Computed values

r²SCAN ΔSCF on r²SCAN+rVV10 geometries run on clean α-Al2O3(0001), C atom (in C5H7O2; bonded to 3 H and C; one of 2 alike) of reacted acetylacetone (enol) (split into C5H7O2 (on Al) and H (on O)), adsorbed at an areal density of 0.73/nm² (remark: not checked against measurements; other products may be lower) finished: C 1s CLS (zero at C attached to 3 H and C in gas-phase acacH, with a heavy-atom bond length of 1.50 Å) = -0.52 eV, initial-state part of the C 1s shift (relative to C bonded to 3 H and C in gaseous Hacac, 1.50 Å from its heavy neighbour) = 0.40 eV, final-state (screening) part of the C 1s shift (relative to C bonded to 3 H and C in gaseous Hacac, 1.50 Å from its heavy neighbour) = -0.92 eV
DFT (r2SCAN) run on an O vacancy in amorphous InGaZnO4 of low density (5.53 g/cm³), Fermi level at the conduction band minimum, against ½O2 (remark: a learned potential made the glass; not checked against measurements; some of its traps are shallow in r2SCAN, and may ionise in a larger cell) finished: std. dev. of formation energy over sites, q = 0 = 0.41 eV
PBE0-D3(BJ)//ωB97X-D3(BJ) run on dissociative electron capture by gaseous TaOF3 to give TaOF2⁻ and atomic fluorine (remark: not checked against measurements) finished: thermochemical threshold at 0 K = 4.72 eV
r²SCAN+rVV10 run on GeCl4 on a clean germanium (100) surface, p(2×2) reconstruction with asymmetric (buckled) dimers, non-dissociative adsorption, θ = 0.78 nm⁻² (remark: at best metastable, as a reacted form is lower in r2SCAN+rVV10) finished: net QTAIM charge of the adsorbate = -0.04 e, VL shift upon adsorption = -0.20 eV
rev-vdW-DF2//r²SCAN+rVV10 run on clean Mo(110) surface, MoO2Br2 adsorbed, 1.12 nm² supercell (remark: this method missed its lab check on desorption; the adsorbed molecule has a nearly broken bond) finished: energy of molecular adsorption, with negative values meaning bound = -5.09 eV
HSE06 on r²SCAN+rVV10 geometries run on freestanding ZrO2 membrane with (010) faces and 6 cation layers, derived from the polar oIII polymorph (Pca2_1), peroxide-type oxygen adsorption on both sides, 1 O per side per 27 Å² cell, polar c-axis (remark: this method missed its lab check; the k-mesh can miss a band edge) finished: ionisation potential from the bulk valence band maximum averaged over the two faces = 8.45 eV
LAK on r²SCAN geometries run on non-crystalline In–Ga–Zn oxide with [In]:[Ga]:[Zn] = 2:1:2, Zn atom (bonded to 4 O; 3.49 Å from the defect) at an O vacancy holding two H (charge +2; as one H on metal and a hydroxyl; the missing O was bonded to 1 In, 1 Ga and 2 Zn; nearest metals Zn at 1.8 Å, Zn at 2.0 Å, Ga at 2.2 Å, In at 2.9 Å and Zn at 3.3 Å) (remark: such values missed their lab check; a learned potential made the glass; the sign means little, as η is near 1) finished: ⁶⁷Zn quadrupolar coupling constant C_Q = -27.6 MHz
HSE06-D3(BJ)//r²SCAN+rVV10 run on β-phase Si3N4 (0001) surface functionalized with NH2 at 6.0 groups/nm² and NH at 6.0 groups/nm², etch step (*N)2(*NH)SiH + HCl(g) → (*N)2(*NH)SiCl + H2(g) (HCl replacing H), 1.50 nm² surface cell finished: slab LUMO energy vs. vacuum after reaction, with any gas-phase product removed = -0.77 eV
rev-vdW-DF2 run on reaction CH* → C* + H* on Si-terminated hexagonal MoSi2(10-11) finished: r(C···H) of the scissile bond in the transition structure = 1.53 angstrom, ν_imag of the transition state (magnitude, slab frozen) = 1151 cm⁻¹, transition-state net Bader charge of the adsorbate = -2.12 e, ZPE correction to the forward barrier = -0.16 eV
B2GP-PLYP-D3(BJ)//ωB97X-D3(BJ) run on gas-phase dissociative electron attachment e⁻ + Te(OH)(OEt) → Te(OH)⁻ + OEt (remark: not checked against measurements; a structure keeps a stray imaginary mode) finished: thermochemical threshold at 0 K = 0.64 eV
r²SCAN-D4//ωB97X-D3(BJ) run on ZrH2F + F⁻ channel of DEA to gaseous ZrH2F2 (remark: not checked against measurements) finished: thermochemical threshold at 0 K = 3.62 eV
r²SCAN+rVV10//rev-vdW-DF2 run on the reaction RhCl(CO)2* + Al* → Rh(CO)2* + AlCl* on Rh(111) (remark: this method puts whole depositions too far uphill; the slab's lower magnetic state isn't used) finished: reaction energy at infinite separation of the adsorbed species = -0.79 eV
vdW-DF2 run on H(ads) on bare Cu(100), atomic adsorption, areal density of adsorbates: 0.99 nm⁻² (remark: the same calculation in r2SCAN+rVV10 missed its lab check) finished: E_slab+ads − E_slab − E_ads,free = -2.18 eV, E_ad referenced to 0.5 H2 = 0.26 eV
DFT (PBEsol) run on SiO2(101) (α-cristobalite, 4.9 single silanols/nm²), band of the antisymmetric deformation of CH3 bonded to Si (4 modes per cell) at the reacting site after the step O-H* + SiMe3Cl → O-SiMe2Cl* + CH4, cell area 1.6 nm² (remark: not checked against measurements; the product may have lower forms; rough, from few k-points) finished: absolute IR intensity A per cell (E ∥ surface, both directions summed) = 6.8 km/mol
ωB97M-V/SMD//B3LYP-D4 with no outer waters run on C5HF6O2⁻(aq), singlet; ligand, in any protonation state: hexafluoroacetylacetonate finished: intrinsic atomic orbital (IAO) charge of the most negative donor atom = -0.64 e
HISS run on oxygen-vacancy–hydrogen complex near the interface of an amorphous Al2O3 film on amorphous InGaZnO4, a-InGaZnO4 side of interface 1, d = 2.4 Å (remark: one site in one model; a metastable level in HSE06; the passivant doesn't stay bonded at the defect; its depth differs with its charge; the same calculation in HSE06 missed its lab check) finished: +2/+1 CTL referenced to the VBM of amorphous InGaZnO4 = 1.26 eV
ωB97M-V//ωB97X-D3(BJ) run on gas-phase reaction e + GaF2(OH) → OH⁺ + GaF2 + 2e (remark: not checked against measurements) finished: thermochemical threshold at 0 K = 17.15 eV
r²SCAN+rVV10//rev-vdW-DF2 run on reaction 2 TaBr5(g) + 11 Al(CH3)3(g) → Ta2Al(s) + 10 Al(CH3)2Br(g) + 13 CH3(g) (remark: this method missed its lab check, putting depositions too far uphill) finished: electronic contribution to the reaction energy = 16.15 eV, ΔG_rxn (200 °C, each gas at 1 bar) = 8.24 eV, ΔG_rxn (300 °C, each gas at 1 bar) = 6.81 eV, ΔG_rxn (400 °C, each gas at 1 bar) = 5.40 eV
HSE06 ΔSCF on r²SCAN geometries run on C [Fd-3m], Ge on C's site next to O on C's site, charge 0, atom: Ge with 1 O at 1.76 Å and 4 C at 1.78 to 2.27 Å, part of the defect (remark: such values missed their lab check) finished: Ge 2p core-level binding energy shift relative to substitutional Ge on the C site in charge state 0 = 0.42 eV
harmonic transition-state theory on rev-vdW-DF2 run on CH2CHCHC* + O* -> CHCHCHC* + OH* on Ru (10-11) (remark: this method missed its lab check on barriers; a lower path, on which other bonds change too, may exist) finished: lg(k_f/s⁻¹) at 200 °C, site-normalised, unit coverages = -2.2, lg(k_f/s⁻¹) at 300 °C, site-normalised, unit coverages = 0.5, lg(k_f/s⁻¹) at 400 °C, site-normalised, unit coverages = 2.4, base-10 logarithm of the per-site reverse rate constant in s⁻¹ at 300 °C and unit coverages = 1.3
scalar-relativistic Hartree-Fock run on two-atom system of uncharged Nb and Au in free space, lowest state identified, atoms colliding head-on, vs. initial relative kinetic energy (remark: not checked against measurements) finished: classical turning point at 1000 eV = 0.731 angstrom, classical turning point at 3000 eV = 0.533 angstrom
optB88-vdW//rev-vdW-DF2 run on the reaction Ni(Cp)* + H* → Ni* + CpH* on Ni(111) (remark: this method puts whole depositions too far uphill) finished: reaction energy at infinite separation of the adsorbed species = 0.80 eV
rev-vdW-DF2 run on the reaction C2H6* → C2H5* + H* on Si-terminated PtSi(011) (axes b < a < c) (remark: this method missed its lab check) finished: activation barrier relative to the adsorbed reactant = 1.15 eV, transition-state energy referenced to the vapour-phase reactant = 0.91 eV
rev-vdW-DF2 run on the reaction dmbd* → CH3C(CH2)C(CH2)CH2* + H* on Ru/Si-terminated CsCl-type RuSi(110), dmbd: 2,3-dimethylbutadiene (remark: not checked against measurements) finished: reaction energy at infinite separation of the adsorbed species = 0.60 eV